First-principles data

Formula & Space group & System & Theory & Remark & Result \\
\hline
tetragonal Mn2As & P4/nmm & ε_[100] = +1%, uniaxial & PBEsol+DMFT & - & max. long-lived d moment (PM state) 3.662 Bohr magnetons; largest instantaneous d-electron local moment 3.790 Bohr magnetons \\
cubic NbRhCo4 & F-43m & - & PBEsol+DMFT & - & max. long-lived d moment (PM state) 0.566 Bohr magnetons; largest instantaneous d-electron local moment 1.743 Bohr magnetons; quasi-particle mass in units of the bare band mass 1.792 \\
orthorhombic Y2RhAgAl4 & Amm2 & - & PBEsol+DMFT & - & max. long-lived d moment (PM state) 0.016 Bohr magnetons; largest instantaneous d-electron local moment 1.146 Bohr magnetons; quasi-particle mass in units of the bare band mass 1.010 \\
orthorhombic Co2N & Pnnm & [001], [100] shear strain component = +1.8% & PBEsol+DMFT & - & max. long-lived d moment (PM state) 0.285 Bohr magnetons; largest instantaneous d-electron local moment 1.544 Bohr magnetons; quasi-particle mass in units of the bare band mass 1.622 \\
tetragonal SrCuO2 & - & ε_[100] = +1.5%, uniaxial & PBEsol+DMFT & - & max. long-lived d moment (PM state) 0.147 Bohr magnetons; largest instantaneous d-electron local moment 0.742 Bohr magnetons; quasi-particle mass in units of the bare band mass 1.530 \\
Na2RuClBr5 & I4mm & - & PBEsol+DMFT & - & max. long-lived d moment (PM state) 1.715 Bohr magnetons; largest instantaneous d-electron local moment 2.119 Bohr magnetons \\
tetragonal Zr3V2Zn & P4/mmm & - & PBEsol+DMFT & not the ground state & max. long-lived d moment (PM state) 1.830 Bohr magnetons; largest instantaneous d-electron local moment 2.506 Bohr magnetons \\
trigonal ZrVSe3Te & P3m1 & - & PBEsol+DMFT & - & max. long-lived d moment (PM state) 1.218 Bohr magnetons; largest instantaneous d-electron local moment 2.140 Bohr magnetons; quasi-particle mass in units of the bare band mass 2.218 \\
monoclinic NiPtTe10 & C2/m & - & PBEsol+DMFT & - & max. long-lived d moment (PM state) 0.104 Bohr magnetons; largest instantaneous d-electron local moment 1.019 Bohr magnetons; quasi-particle mass in units of the bare band mass 1.065 \\
cubic Mn3Si & Pm-3m & - & PBEsol+DMFT & - & max. long-lived d moment (PM state) 2.068 Bohr magnetons; largest instantaneous d-electron local moment 2.709 Bohr magnetons \\
rhombohedral Ni3In2Se2 & R-3m & at a pressure of 4 GPa & PBEsol+DMFT & - & max. long-lived d moment (PM state) 0.066 Bohr magnetons; largest instantaneous d-electron local moment 0.975 Bohr magnetons; quasi-particle mass in units of the bare band mass 1.274 \\
Ta2MoLi & P4/mmm & - & PBEsol+DMFT & - & max. long-lived d moment (PM state) 0.059 Bohr magnetons; largest instantaneous d-electron local moment 1.684 Bohr magnetons; quasi-particle mass in units of the bare band mass 1.023 \\